DFT results

Y6RhTe2 (space group P31m, #157), neutral native Rh interstitial, supercell size: 27 atoms, reference: pure elements by DFT-PBEsol → E_f 0.34 eV
Pt2NiGa (space group P4/mmm, #123), neutral missing Pt atom, supercell of 32 atoms by DFT-r2SCAN → D(E) averaged from about 0.4 eV below to about 0.4 eV above EF 0.790 states/eV per atom
GeAs2Te4 (space group R-3m, #166), substitutional P on the Ge site, 1 out of 4 by r2SCAN+rVV10 (remark: doubtful) → cell length c 40.31 Å
V (space group Im-3m, #229), substitutional Sb, 1 out of 32 by MGGAC → D(E) averaged from about 0.4 eV below to about 0.4 eV above EF 1.420 states/eV per atom
MgZrPdCu (space group F-43m, #216), neutral antisite Mg on the Pd sublattice, supercell size: 32 atoms, reference: pure elements by DFT-HSE06 (remark: doubtful: it includes the strain energy of another functional's geometry) → E_f 2.10 eV
NbNiB (space group P-62m, #189), substitutional Co on the Ni site, 1 out of 9 by DFT-r2SCAN → D(E) averaged from about 0.4 eV below to about 0.4 eV above EF 0.498 states/eV per atom, degree of spin polarisation around EF -3.16 %, total spin moment ms of the cell 1.635 μ_B, highest spin moment of any atom 1.348 μ_B
TiSi (space group Cmmm, #65), neutral missing Ti atom, supercell of 32 atoms by DFT-PBEsol → D(E) averaged from about 0.4 eV below to about 0.4 eV above EF 0.635 states/eV per atom
GaAl5As3Sb3 (space group Pm, #6), neutral antisite As on the Al sublattice (site 3 of 5), supercell size: 48 atoms, reference: pure elements by DFT-HSE06 → E_f 2.29 eV
Cd2HgS2Te(100) slab (space group Imm2, #44), 12.9 Å thick layer by optB86b-vdW → ionization energy 5.58 eV
ScIn4AlN6 (space group C2, #5), neutral missing In atom (site 3 of 4), supercell of 36 atoms by DFT-PBEsol → total spin moment ms of the cell 3 μ_B, highest spin moment of any atom 0.560 μ_B
RbScSe2O6 (space group P6_3mc, #186), substitutional Cl on the O site (4-fold site), 1 out of 24 by DFT-HSE06 → average nearest-neighbor distance at the doped site 2.659 Å, relative variation of the volume per atom 4.383 %
La3YBi4 (space group Cmmm) by MVS → calculated band-gap energy 0.00 eV